PET-OMat-S (machine-learned potential) gives Ti3Te2Se (R32, #155) (on the lattice of Zr3Te2Se) (remark: without LO-TO splitting) a highest optical phonon frequency at Γ of 211 cm^-1.